First-principles data

Q: What does PBEsol on HSE06 geometries give for the tin-vacancy pair (SnSi–VO) in alpha-quartz O₂Si (charge +1, spin 1/2, about C1 symmetry, nucleus: O with 1 Si at 1.60 Å and 1 Sn at 1.94 Å, 1.94 Å from the atom with the most spin) (remark: this charge is never the stable one)?
A: The isotropic ¹⁷O hyperfine constant A_iso is -71.0 MHz, the anisotropic ¹⁷O hyperfine coupling constant b (A∥ = a + 2b) is -13.5 MHz, the ¹⁷O quadrupolar coupling constant CQ is -5.78 MHz and the N↑ − N↓ in the atom's Voronoi cell is 0.087 electrons.

Q: What does r2SCAN on HSE06 geometries give for Al on Hf's site next to N on O's site in monoclinic HfO2 (space group P21/c) (charge +1, spin 1/2, on the O site with 3 Hf at a mean 2.08 Å, about C1 symmetry, nucleus: O with 1 Al at 1.87 Å and 2 Hf at 2.07 to 2.10 Å, 2.47 Å from the atom with the most spin) (remark: this charge is never the stable one; in a test radical the isotropic part was over 25% off the all-electron value)?
A: The isotropic ¹⁷O hyperfine constant A_iso is -22.3 MHz and the anisotropic ¹⁷O hyperfine coupling constant b (A∥ = a + 2b) is -5.77 MHz.

Q: What does PBEsol on HSE06 geometries give for the fluorine-hydrogen pair (F_O–Hᵢ) in alpha-Al₂O₃ (charge +1, spin 1/2, about C1 symmetry, nucleus: O with 4 Al at 1.86 to 1.99 Å and 1 H at 1.99 Å, 1.99 Å from the atom with the most spin) (remark: this charge is never the stable one)?
A: The isotropic ¹⁷O hyperfine constant A_iso is -49.3 MHz, the anisotropic ¹⁷O hyperfine coupling constant b (A∥ = a + 2b) is -12.9 MHz, the ¹⁷O quadrupolar coupling constant CQ is 2.15 MHz and the N↑ − N↓ in the atom's Voronoi cell is 0.075 electrons.

Task: estimate the DD-PBE0 on HSE06 geometries result for interstitial fluorine (Fᵢ) in GaInO₄Zn (space group P2/m) (Ga and Zn ordered in rows, charge +2, spin 3/2, about Cs symmetry, nucleus: O with 1 Ga at 1.90 Å and 2 Zn at 1.98 to 2.02 Å, 6.61 Å from the atom with the most spin, mean of 2 alike).
Answer: isotropic ¹⁷O hyperfine constant A_iso -19.5 MHz, anisotropic ¹⁷O hyperfine coupling constant b (A∥ = a + 2b) -19.1 MHz, ¹⁷O quadrupolar coupling constant CQ -5.13 MHz and N↑ − N↓ in the atom's Voronoi cell 0.348 electrons

Q: What does DD-PBE0 on HSE06 geometries give for phosphorus on the oxygen site (PO) in beta-Ga₂O₃ (space group C2/m) (charge +2, spin 1/2, on the O site with 3 Ga at a mean 1.91 Å, about C1 symmetry, nucleus: O with 4 Ga at 1.89 to 2.14 Å, 3.03 Å from the atom with the most spin) (remark: this charge is never the stable one)?
A: The isotropic ¹⁷O hyperfine constant A_iso is -19.2 MHz, the anisotropic ¹⁷O hyperfine coupling constant b (A∥ = a + 2b) is -6.75 MHz, the ¹⁷O quadrupolar coupling constant CQ is -2.59 MHz and the N↑ − N↓ in the atom's Voronoi cell is 0.043 electrons.

Q: What does HSE06 give for aluminum on the silicon site (AlSi) in zircon-type HfO₄Si (charge +1, spin 1, about C2 symmetry, nucleus: O with 1 Si at 1.63 Å and 2 Hf at 2.11 to 2.32 Å, 2.79 Å from the atom with the most spin, mean of 2 alike) (remark: a lower, rearranged state exists)?
A: The isotropic ¹⁷O hyperfine constant A_iso is -2.58 MHz, the anisotropic ¹⁷O hyperfine coupling constant b (A∥ = a + 2b) is -3.13 MHz, the ¹⁷O quadrupolar coupling constant CQ is 2.99 MHz, the EFG asymmetry (Vxx − Vyy)/Vzz is 0.85, the N↑ − N↓ in the atom's Voronoi cell is 0.033 electrons and the local s-channel spin population (PAW-sphere projection) is 0.001 electrons.